Simulation summary

r²SCAN run on Y4AsSe3 (Pm-3m, cubic) finished: rigidity modulus = 46.4 GPa, Young's modulus E = 118 GPa, Poisson's ratio ν = 0.27, theoretical density = 5.76 g/cm3, bulk modulus −V(∂P/∂V) = 84.7 GPa, A^U = 1.8